Formula, System, Method, Remark, log10 of the W(110)/SiO₂ uptake rate ratio at 150 °C, log10 of the W(110)/SiO₂ uptake rate ratio at 250 °C, log10 of the W(110)/SiO₂ uptake rate ratio at 350 °C
pristine W(110) compared to a-SiO₂ with a surface OH density of 4.1 per nm², "initial uptake of isopropoxodimethylaluminium after the inhibitor acetylacetone (enol) (100 Pa; a layer with a one-molecule gap in each cell wherever it stays), at 10 Pa precursor", transition-state theory on optB88-vdW//r2SCAN+rVV10 (no better than guessing on published processes), "r2SCAN+rVV10 missed its lab check on sticking probabilities; first steps on ideal surfaces, not a film's selectivity; one patch of a glass that a learned potential made; the reference surface relaxed to a lower form; the slab has a lower form; this approach missed its lab check on selectivity; uptake on SiO2 may be too high; uptake on W(110) may be too high", 0.0, 0.0, -0.2